First-principles data

crystal & case & functional & remark & log10 of the reactive sticking coefficient at 300 °C, neglecting site blocking by the layer \\
\hline
MoOCl$_4$* → MoOCl$_3$* + Cl* on Mo(110) already carrying 6.2 × 10¹⁴ O adatoms/cm² & surface cell area 1.12 nm² & harmonic transition-state theory on r²SCAN+rVV10//rev-vdW-DF2 & the same calculation in rev-vdW-DF2 missed its lab check on clean surfaces' barriers; no saddle, as the path falls straight to the products; may be too fast, as any rise to the separated fragments isn't counted & 0.0 \\
reaction Ru(tmm)(CO)3* → Ru(CH2C(CH)CH2)(CO)3* + H* on Ru(0001) precovered with 3.8 NH per nm² & 1.59 nm² cell, tmm: trimethylenemethane & harmonic transition-state theory on rev-vdW-DF2 & this method missed its lab check on clean surfaces' barriers; may be too fast, as any rise to the separated fragments isn't counted & 0.0 \\